Calculated properties

hexagonal BiCuO₂ (space group No. 194); TPSSh; theoretical Eg (direct): 2.222 eV
hexagonal CsRbSc₂Se₄ (space group No. 187); rSCAN; harmonic mean of the directional hole effective masses: 0.501 m₀
zinc-blende BeS (space group No. 216), (001)-plane biaxial strain: +1.5%; hybrid DFT (HSE06); theoretical energy gap: 3.97 eV [measured: unstrained BeS (F-43m): band gap 5.5 eV]
tetragonal Hf₂N₄NbZr (space group No. 123); LDA (VWN); density of states within about 0.2 eV of the Fermi energy: 0.350 states/eV per atom
Nb6RuAlC4 (space group P-6m2); DFT (PBEsol); density of states within about 0.4 eV of the Fermi energy: 0.448 states/eV per atom; G_Hill: 95.80 GPa; Hill-averaged Young's modulus: 253.0 GPa; C11: 418.9 GPa; C12: 119.0 GPa; C13: 159.6 GPa
hexagonal AgHfIn (space group No. 194), in the unit cell of HfPdIn; WC; theoretical energy gap: 0.00 eV
monoclinic Li₅O₅Ta (space group No. 12); DFT (r2SCAN); theoretical energy gap: 4.33 eV
cubic CdCu₄Nb (space group No. 216); hybrid DFT (HSE06); formation energy from the elements: 0.17 eV/atom
tetragonal Cl₅Cs₂ITe (space group No. 107); PET-MAD-S 1.6 (machine-learned potential) (remark: doubtful: the cell and its end members may not have kept one structure); E_mix (ref. Cs₂TeI₆ and Cs₂TeCl₆, both Fm-3m): 15.11 meV atom⁻¹
orthorhombic AgAlNi₂ (space group No. 69); LAK; density of states within about 0.4 eV of the Fermi energy: 0.411 states/eV per atom
orthorhombic C₂Fe (space group No. 65), in the unit cell of FeB₂; DFT (r2SCAN) (remark: doubtful); highest Gamma-point phonon wavenumber of the calculated cell: 1371 cm⁻¹
cubic SiV (space group No. 198); MS1; volume: 13.2 Å³ per atom